{"compound": "RhPt₂Al₂", "space_group": "Cmmm, No. 65", "method": "PBEsol+DMFT", "largest lasting moment of a d shell in the paramagnet [μB]": 0.038, "largest instantaneous moment of a d shell [μB]": 1.117, "mass enhancement of the quasiparticles": 1.017}
{"compound": "OsCoSn₄", "space_group": "I422, No. 97", "method": "PBEsol+DMFT", "largest lasting moment of a d shell in the paramagnet [μB]": 0.292, "largest instantaneous moment of a d shell [μB]": 1.403, "mass enhancement of the quasiparticles": 1.272}
{"compound": "TaNbFe4Pt2", "space_group": "P4/mmm", "system": "1 + 1 superlattice", "method": "PBEsol+DMFT", "largest lasting moment of a d shell in the paramagnet [μB]": 0.804, "largest instantaneous moment of a d shell [μB]": 1.929, "mass enhancement of the quasiparticles": 1.990}
{"compound": "MgZrCo4", "space_group": "F-43m", "method": "PBEsol+DMFT", "largest lasting moment of a d shell in the paramagnet [μB]": 0.346, "largest instantaneous moment of a d shell [μB]": 1.461, "mass enhancement of the quasiparticles": 1.632}
{"compound": "ZrNbC", "space_group": "P3̄m1, No. 164", "system": "2/2 superlattice", "method": "PBEsol+DMFT", "largest lasting moment of a d shell in the paramagnet [μB]": 0.067, "largest instantaneous moment of a d shell [μB]": 1.676, "mass enhancement of the quasiparticles": 1.031}
{"compound": "Ta4V2FeRu", "space_group": "P4/mmm", "system": "2 + 2 superlattice", "method": "PBEsol+DMFT", "largest lasting moment of a d shell in the paramagnet [μB]": 0.331, "largest instantaneous moment of a d shell [μB]": 1.833, "mass enhancement of the quasiparticles": 1.286}
{"compound": "TaNbS4", "space_group": "P-6m2", "system": "1 + 1 superlattice", "method": "PBEsol+DMFT", "largest lasting moment of a d shell in the paramagnet [μB]": 0.259, "largest instantaneous moment of a d shell [μB]": 1.691, "mass enhancement of the quasiparticles": 1.096}
{"compound": "Nb₅Mn", "space_group": "Cmmm, No. 65", "method": "PBEsol+DMFT", "largest lasting moment of a d shell in the paramagnet [μB]": 0.419, "largest instantaneous moment of a d shell [μB]": 2.052, "mass enhancement of the quasiparticles": 1.192}
{"compound": "Co3Cu", "space_group": "Imm2", "method": "PBEsol+DMFT", "largest lasting moment of a d shell in the paramagnet [μB]": 0.806, "largest instantaneous moment of a d shell [μB]": 1.602, "mass enhancement of the quasiparticles": 2.248}
{"compound": "Ta5VAu2", "space_group": "P-4m2", "method": "PBEsol+DMFT", "largest lasting moment of a d shell in the paramagnet [μB]": 1.133, "largest instantaneous moment of a d shell [μB]": 2.129, "mass enhancement of the quasiparticles": 1.445}
{"compound": "FeCo₂Ir₂ZnGa₂", "space_group": "P4/mmm, No. 123", "system": "2/2 superlattice", "method": "PBEsol+DMFT", "largest lasting moment of a d shell in the paramagnet [μB]": 2.688, "largest instantaneous moment of a d shell [μB]": 2.874}
{"compound": "WCo", "space_group": "Pmma", "method": "PBEsol+DMFT", "largest lasting moment of a d shell in the paramagnet [μB]": 0.153, "largest instantaneous moment of a d shell [μB]": 1.466, "mass enhancement of the quasiparticles": 1.236}
{"compound": "Li₂TaNbO₄", "space_group": "P3̄m1, No. 164", "system": "2/2 superlattice", "method": "PBEsol+DMFT", "largest lasting moment of a d shell in the paramagnet [μB]": 0.060, "largest instantaneous moment of a d shell [μB]": 1.512}
{"compound": "TiCo₂Cu", "space_group": "P4/mmm, No. 123", "method": "PBEsol+DMFT", "largest lasting moment of a d shell in the paramagnet [μB]": 0.315, "largest instantaneous moment of a d shell [μB]": 1.619, "mass enhancement of the quasiparticles": 1.573}
{"compound": "Cr₃Fe₃N₂", "space_group": "P312, No. 149", "system": "2/2 superlattice", "method": "PBEsol+DMFT", "largest lasting moment of a d shell in the paramagnet [μB]": 1.163, "largest instantaneous moment of a d shell [μB]": 2.119, "mass enhancement of the quasiparticles": 2.251}
{"compound": "CoPt3", "space_group": "Pm-3m", "method": "PBEsol+DMFT", "largest lasting moment of a d shell in the paramagnet [μB]": 1.669, "largest instantaneous moment of a d shell [μB]": 1.948, "mass enhancement of the quasiparticles": 3.317}
{"compound": "HfVSe₂S₂", "space_group": "P3̄m1, No. 164", "system": "2/2 superlattice", "method": "PBEsol+DMFT", "largest lasting moment of a d shell in the paramagnet [μB]": 1.137, "largest instantaneous moment of a d shell [μB]": 1.984, "mass enhancement of the quasiparticles": 2.047}
{"compound": "MoWB", "space_group": "P4/mbm", "system": "1 + 1 superlattice", "method": "PBEsol+DMFT", "largest lasting moment of a d shell in the paramagnet [μB]": 0.000, "largest instantaneous moment of a d shell [μB]": 1.728, "mass enhancement of the quasiparticles": 1.053}
{"compound": "Mn2Co2SiGe", "space_group": "P-6m2", "system": "1 + 1 superlattice", "method": "PBEsol+DMFT", "largest lasting moment of a d shell in the paramagnet [μB]": 2.545, "largest instantaneous moment of a d shell [μB]": 2.950}
{"compound": "D03 Fe₃Ga", "method": "PBEsol+DMFT", "largest lasting moment of a d shell in the paramagnet [μB]": 2.268, "largest instantaneous moment of a d shell [μB]": 2.571}
{"compound": "PdRhAl₄", "space_group": "P4/mmm, No. 123", "system": "1/1 superlattice", "method": "PBEsol+DMFT", "largest lasting moment of a d shell in the paramagnet [μB]": 0.036, "largest instantaneous moment of a d shell [μB]": 1.059, "mass enhancement of the quasiparticles": 1.015}
{"compound": "MnFeCo2Ge2", "space_group": "Pmc21", "system": "1 + 1 superlattice", "method": "PBEsol+DMFT", "largest lasting moment of a d shell in the paramagnet [μB]": 3.246, "largest instantaneous moment of a d shell [μB]": 3.459}
{"compound": "MnSeS", "space_group": "P3m1, No. 156", "system": "3/3 superlattice", "method": "PBEsol+DMFT", "largest lasting moment of a d shell in the paramagnet [μB]": 3.017, "largest instantaneous moment of a d shell [μB]": 3.272}
{"compound": "MoIr₃", "space_group": "P6₃/mmc, No. 194", "method": "PBEsol+DMFT", "largest lasting moment of a d shell in the paramagnet [μB]": 0.125, "largest instantaneous moment of a d shell [μB]": 1.759, "mass enhancement of the quasiparticles": 1.033}
{"compound": "Pd₃Ag₂Sb", "space_group": "Cmmm, No. 65", "method": "PBEsol+DMFT", "largest lasting moment of a d shell in the paramagnet [μB]": 0.015, "largest instantaneous moment of a d shell [μB]": 0.651, "mass enhancement of the quasiparticles": 1.020}
{"compound": "Mn₂Pd₄SiGe", "space_group": "Amm2, No. 38", "system": "1/1 superlattice", "method": "PBEsol+DMFT", "largest lasting moment of a d shell in the paramagnet [μB]": 3.804, "largest instantaneous moment of a d shell [μB]": 3.898}
{"compound": "Mg₄Co₂Zn₃Cd₃", "space_group": "R3̄m, No. 166", "system": "1/1 superlattice", "method": "PBEsol+DMFT", "largest lasting moment of a d shell in the paramagnet [μB]": 0.357, "largest instantaneous moment of a d shell [μB]": 1.370, "mass enhancement of the quasiparticles": 1.473}
{"compound": "Zr₃Ru₂Ir", "space_group": "P4/mmm, No. 123", "method": "PBEsol+DMFT", "largest lasting moment of a d shell in the paramagnet [μB]": 0.097, "largest instantaneous moment of a d shell [μB]": 1.476, "mass enhancement of the quasiparticles": 1.074}
{"compound": "ZrRu₂Ge₂", "space_group": "I4/mmm, No. 139", "method": "PBEsol+DMFT", "largest lasting moment of a d shell in the paramagnet [μB]": 0.000, "largest instantaneous moment of a d shell [μB]": 1.446, "mass enhancement of the quasiparticles": 1.083}
{"compound": "CoNi3Al2", "space_group": "Cm", "method": "PBEsol+DMFT", "largest lasting moment of a d shell in the paramagnet [μB]": 0.468, "largest instantaneous moment of a d shell [μB]": 1.470, "mass enhancement of the quasiparticles": 1.629}
{"compound": "ZrTaV₄", "space_group": "F4̄3m, No. 216", "system": "1/1 superlattice", "method": "PBEsol+DMFT", "largest lasting moment of a d shell in the paramagnet [μB]": 0.283, "largest instantaneous moment of a d shell [μB]": 1.894, "mass enhancement of the quasiparticles": 1.198}
{"compound": "Pd₂AgSn", "space_group": "Fm3̄m, No. 225", "method": "PBEsol+DMFT", "largest lasting moment of a d shell in the paramagnet [μB]": 0.017, "largest instantaneous moment of a d shell [μB]": 0.653, "mass enhancement of the quasiparticles": 1.015}